Computed values

Q: What does DFT-PBE give for TaNbO5 (P2/m) (remark: doubtful: it includes the strain energy of another functional's geometry)?
A: The formation energy from the elements is -2.79 eV atom⁻¹.

Q: What does DFT-r2SCAN give for a Ru2Ir(100) slab (Immm) (6.8 Å slab)?
A: The DOS within ~0.2 eV of E_F is 1.252 states/eV per atom.

Task: estimate the DFT (LDA) result for a B_i^0 center in tungsten monoboride (C2/c) (32 atoms/cell).
Answer: DOS within ~0.4 eV of E_F 0.309 states/eV per atom

Q: What does DFT-PBEsol give for InGa3N2As2 (Pm)?
A: The DOS within ~0.4 eV of E_F is 0.115 states/eV per atom and the formation energy referenced to the Pmc21 phases of In2NAs and Ga2NAs is 45 meV per atom.

Task: estimate the DFT-PBE result for a neutral Te-on-Se antisite (next to 3 Bi and 3 Sb) in a sheet of Bi2Sb2Se3Te3 (20-atom cell, from the pure elements).
Answer: E_form 0.34 eV

Task: estimate the MACE-MPA-0 (machine-learned potential) result for WMoSi4 (I41/amd).
Answer: elastic stiffness coefficient c44 169.4 GPa, ν_H 0.223, speed of sound (longitudinal, polycrystalline) 8.119 km/s, polycrystalline transverse sound velocity 4.846 km/s and elastic Debye temperature θ_D 670.1 K

Task: estimate the DFT-PBE result for a CoFe(10-10) slab (R-3m) (3.6 Å slab).
Answer: DOS within ~0.2 eV of E_F 1.073 states/eV per atom, spin polarisation near the Fermi level -56.02 % and maximum local spin moment 2.735 μB

Q: What does DFT-r2SCAN give for a neutral Si vacancy in chalcopyrite BeSiN2 (I-42d) (32-atom cell)?
A: The average outward displacement of the defect's nearest neighbors is 0.626 Å and the maximum atomic displacement in the host lattice is 0.653 Å.